According to HSE06-D3(BJ), the band of the symmetric Si-O stretch of OH bonded to Si (mixed with the Si-O stretch of OH bonded to Si; one mode per cell) on amorphous SiO2 with 4.1 OH/nm² (in-plane cell area of 1.5 nm²) (remark: not checked against measurements; one small patch, and a learned potential made the glass) has a surface-normal component of the infrared intensity per cell of 27 km/mol.
At the rev-vdW-DF2 level, the band of the bend of OH bonded to Hf and two Zr (the lower in wavenumber of 2 such; one mode per cell) at the reacting site after the step O-H* + O-HfCl3* → (O)2HfCl2* + HCl (earlier: HfCl4 binds at O-H and loses Cl as HCl) on hydroxylated monoclinic ZrO2(-111), with 4.5 bridging OH per nm² (1.3 nm² cell) (remark: not checked against measurements; the product may have lower forms) shows a surface-normal component of the infrared intensity per cell of 11 km/mol.
According to DFT-PBEsol, the band of the Mo-O stretch of OH bonded to Mo (one mode per cell) at the reacting site after the step O-MoCl4* + H2O → O-MoCl3(OH)* + HCl (earlier: MoCl5 binds at O-H and loses Cl as HCl) on hydroxylated α-Al2O3(0001), with 15.3 bridging OH per nm² (1.4 nm² cell) (remark: not checked against measurements; the product may have lower forms; less sure, as it couples to atoms that were held) has a surface-normal component of the infrared intensity per cell of 0.3 km/mol.
At the rev-vdW-DF2 level, the band of the Si-H stretch of SiH bonded to three Si (one mode per cell) beside the reacting site before the step SiH2Cl2(g) → SiH2Cl* + Cl* (at two neighbouring top atoms (bare Si and bare Si)) on otherwise hydrogen-covered silicon (111) face (in-plane cell area of 1.2 nm²) (remark: not checked against measurements) shows a surface-normal component of the infrared intensity per cell of 13 km/mol.
At the DFT-PBEsol level, the band of the antisymmetric N-H stretch of NH2 bonded to Hf (one mode per cell) at the reacting site before the step N-Hf(NH2)(NMe2)2* + NH3 → N-Hf(NH2)2(NMe2)* + HNMe2 (earlier: Hf(NMe2)4 binds at N-H and loses NMe2 as HNMe2, then NH3 replaces the grafted group's NMe2 with NH2, releasing HNMe2) on (0001)-oriented β-Si3N4 with 6.0 NH2 and 6.0 NH surface species per nm² (in-plane cell area of 1.5 nm²) (remark: not checked against measurements; rough, from few k-points) shows an in-plane infrared intensity I_x + I_y per cell of 0.2 km/mol.
At the DFT-PBEsol level, the band of the symmetric C-H stretch of CH3 bonded to N (5 modes per cell) at the reacting site after the step Hf(NMe2)4 → Hf(NMe2)3* + NMe2* on uncovered (111) face of iridium (in-plane cell area of 1.0 nm²) (remark: not checked against measurements; the product may have lower forms) shows a surface-normal component of the infrared intensity per cell of 78 km/mol.
According to DFT-PBEsol, the band of the Zn-O stretch of OH2 bonded to Zn (mixed with the antisymmetric Zn-O stretch of OH bonded to three Zn; 4 modes per cell) on hydroxylated wurtzite ZnO(10-10), with 3.0 terminal OH, 3.0 bridging OH and 3.0 H2O per nm² (1.3 nm² cell) (remark: not checked against measurements) has a surface-normal component of the infrared intensity per cell of 19 km/mol.
At the rev-vdW-DF2 level, the band of the torsion of CH3 bonded to three Mo (mixed with the rock of CH3 bonded to three Mo; one mode per cell) at the reacting site after the step AlMe2(OiPr) → AlMe(OiPr)* + Me* on uncovered (110) face of molybdenum (in-plane cell area of 1.1 nm²) (remark: not checked against measurements; the product may have lower forms) shows a surface-normal component of the infrared intensity per cell of 0.0 km/mol.
At the rev-vdW-DF2 level, the band of the bend of CH bonded to two C and Ru (mixed with the bend of CH bonded to two C; the 2nd highest in wavenumber of 6 such; one mode per cell) at the reacting site after the step RuCp2 → Ru(C5H5)* + C5H5* on uncovered (111) face of aluminum (in-plane cell area of 1.1 nm²) (remark: not checked against measurements; the product may have lower forms) shows a surface-normal component of the infrared intensity per cell of 0.0 km/mol.
At the rev-vdW-DF2 level, the band of the symmetric C-H stretch of CH3 bonded to Si (3 modes per cell) at the reacting site after the step SiMe3(NMe2) → SiMe3* + NMe2* on uncovered (111) face of rhodium (in-plane cell area of 1.0 nm²) (remark: not checked against measurements; the product may have lower forms) shows a surface-normal component of the infrared intensity per cell of 10 km/mol.
At the rev-vdW-DF2 level, the band of the skeletal bend at W bonded to five F and three Ru (mixed with the Ru-F stretch of F bonded to Ru and W; the lower in wavenumber of 2 such; one mode per cell) at the reacting site after the step WF6 → WF5* + F* on uncovered (0001) face of ruthenium (in-plane cell area of 1.0 nm²) (remark: not checked against measurements; the product may have lower forms) shows a surface-normal component of the infrared intensity per cell of 1.5 km/mol.
According to DFT-PBEsol, the band of the Al-O stretch of OH bonded to Al (mixed with the motion of the slab's own bonds; 2 modes per cell) at the reacting site after the step O-H* + SiMe3(NMe2) → O-SiMe3* + HNMe2 on OH/H-terminated AlN(10-10) (one OH on each surface Al, one H on each surface N) (in-plane cell area of 0.9 nm²) (remark: not checked against measurements; the product may have lower forms; rough, from few k-points) has an in-plane infrared intensity I_x + I_y per cell of 77 km/mol.